crystal	case	method	remark	result
one Ar atom on free-standing monolayer 1H-WS2 with a vacancy of one W and three of its S neighbours (cut from the upper face)	in its potential minimum located within the opening	HSE06-D3(BJ) on r2SCAN+rVV10 geometries	the defect has reconstructed, with an atom moved to another site	computed electronic bandgap at the Gamma point (periodic sheet, 77 atoms) 1.38 eV
the reaction Mo2N(s) + MoI4(g) → 2 MoI2(s) + MoN(s)	-	rev-vdW-DF2	this method missed its lab check, putting depositions too far uphill	ΔE_rxn (electronic) -2.75 eV; Gibbs free energy change at 200 °C for gaseous reactants and products each at 1 bar -1.49 eV; Gibbs free energy change at 300 °C for gaseous reactants and products each at 1 bar -1.24 eV; Gibbs free energy change at 400 °C for gaseous reactants and products each at 1 bar -0.99 eV
H penetration into stepped Rh(211)	surface-to-subsurface absorption (depth ≤2.15 Å) of the weakest-bound H from a 9.9 nm⁻² layer (7 per cell), most stable site to most stable site, other adatoms kept on the surface, no tunneling correction	BEEF-vdW + harmonic transition-state theory on rescaled rev-vdW-DF2 geometries and vibrations	not checked against measurements; the saddle leads to a state with another adatom moved	log₁₀(k/s⁻¹) at 200 °C 5.1; log₁₀(k/s⁻¹) at 300 °C 6.5; log₁₀(k/s⁻¹) at 400 °C 7.4
AsH3 adsorbed on a freestanding MoS2 monolayer with one S vacancy per 16 top-layer S sites	molecularly adsorbed at 0.72 per nm²	r2SCAN+rVV10	-	nearest nonbonded approach of adsorbate As to surface S 3.95 Å; maximum change in As–H bond length upon adsorption 0.002 Å
SiH3Cl(ads) → SiH2Cl(ads) + H(ads) on Me-amd-precovered (1.9 nm⁻²) Ni/Si-terminated NiSi(111)	1.54 nm² cell, Me-amd: N,N'-dimethylacetamidinate	rev-vdW-DF2	this method missed its lab check on clean surfaces' barriers; the layer rearranges into a higher form than its reference, and a lower one may exist; the search may have missed a lower arrangement of the layer; the barrier may be too low, as DFT didn't follow the whole path; getting through the layer probably has a higher barrier; the clean surface's cell may differ in width; the clean surface's value is doubtful; it binds differently on the clean surface	transition-state energy relative to that on the clean surface, both referenced to the gas phase -0.17 eV
bare Mo(110)	band of the in-plane vibration of H bonded to three Mo (mixed with the up-and-down vibration of H bonded to three Mo; 2 modes per cell) at the reacting site before the step Me* + H* → CH4 (earlier: CH4 dissociates at a bond to H), 1.1 nm² cell	rev-vdW-DF2	not checked against measurements	IR intensity per cell from the dynamic dipole normal to the surface 0.6 km/mol
the reaction AlH(CH3)2* → Al(CH3)2* + H* on Al-terminated Al3Ti(110) precovered with 15.0 F per nm²	1.4 nm² cell	r2SCAN+rVV10//rev-vdW-DF2	the same calculation in rev-vdW-DF2 missed its lab check on clean surfaces' barriers; the surface itself rearranges; an adsorbed state may be short-lived; the layer has a lower arrangement that the search missed; the saddle has no imaginary mode on a rigid slab; may include a further rebuilding of the surface	Ea from the adsorbed reactant 0.32 eV
reaction in water of the OH⁻ anion with the silicon nitride model compound SiF3-NHSiH3 to break the Si–N bond	microsolvated by 4 extra waters, 1 mol/L etchant, associative route	PBE0-D3(BJ)/SMD//B3LYP-D4	this method missed its lab check	ΔG of the reactant complex vs. separated reactants (25 °C) 5.1 kJ mol⁻¹; Gibbs free energy of the first intermediate (adduct) relative to the separated reactants at 25 °C -67.4 kJ mol⁻¹; Gibbs energy ΔG of transition state 2 (transfer of hydrogen) relative to the infinitely separated reactants at 25 °C -17.3 kJ mol⁻¹; Gibbs free energy of the second intermediate (adduct) relative to the separated reactants at 25 °C -23.3 kJ mol⁻¹; free energy of adduct intermediate IM3 with respect to the isolated reactants at 25 °C -31.8 kJ mol⁻¹; relative Gibbs energy of the post-reaction complex (25 °C, separated reactants as zero) -88.4 kJ mol⁻¹